Simulation summary

TASK run on near-interface Si dangling bond (three Si–C back bonds) in polar-face 4H-SiC/SiO2 after O addition, 0.8 Å into the 4H-SiC from interface 1, the Si face, (0001), of 4H-SiC against SiO2 (remark: one site in one model; one charge is only metastable; a lower structure may be missing; the passivant also bonds to other atoms; the defect moves or rebonds away from this site; the same calculation in HSE06 missed its lab check) finished: (+1/-1) charge transition level above the VBM of 4H-SiC = -0.06 eV